Task: estimate the HSE06 result for an O atom (bonded to 2 Si at 1.62 Å with an angle of 121°; 5.1 Å into the amorphous SiO2 from the interface) in a stack of SiO2 layer on the (110) surface of silicon (remark: one small model of the interface).
Answer: ground-state intrinsic atomic orbital charge q_IAO of O -0.93 e

Q: What does HSE06 give for an O atom (bonded to 1 H at 0.96 Å and 2 Hf at 2.05 to 2.25 Å; bonded to the added H; 0.3 Å into the monoclinic HfO2 from the interface) at an O vacancy with added 2 H (charge +2; 0.1 Å into the monoclinic HfO2 from the interface) in a stack of interface model of monoclinic HfO2(001) on a-SiO2 (remark: one small model of the interface)?
A: The ground-state intrinsic atomic orbital charge q_IAO of O is -0.75 e.

Task: estimate the HSE06 result for an O atom (bonded to 2 Si at 1.62 to 1.70 Å with an angle of 129°; 3.3 Å from the defect's centre; 1.1 Å into the amorphous SiO2 from the Si/SiO2 interface at the channel's lower face) at a Si dangling bond (backed by three Si) (charge -1; 0.3 Å into the Si from the Si/SiO2 interface at the channel's lower face) in a stack of HfO2/SiO2 on Si(001) (model 2) (remark: one small model of the interface).
Answer: ground-state intrinsic atomic orbital charge q_IAO of O -0.90 e